* Ge₇P₁₆Sn (No. 6): DFT-r2SCAN total magnetic moment per atom 0.00 μB/atom